Computed values

A complex of tin substituting for hafnium and tin substituting for hafnium in monoclinic HfO₂ [#14] (charge -2, atom: Sn with 7 O at 2.16 to 2.63 Å, part of the defect) was studied in r2SCAN ΔSCF (remark: such values missed their lab check, which had only other elements), where its Sn 3d core-level binding energy shift relative to substitutional Sn on the Hf site in charge state 0 equals -2.31 eV, its initial-state Sn 3d binding-energy shift with respect to the Sn_Hf defect with charge 0 equals -2.14 eV and its final-state contribution to the Sn 3d core-level shift relative to Sn on the Hf site in charge state 0 equals -0.17 eV.